cotunnite (PbCl2) [Pnma, #62], applied [010]–[100] shear of +2.25% by HSE => computed minimum direct energy gap 5.045 eV, hole effective mass (harmonic mean over directions) 1.686 m0; vs measured: unstrained PbCl2 (orthorhombic, Pnma): band gap 4.86 eV (5 K, from n=1 and n=2 excitons, assumed hydrogenic, exciton series)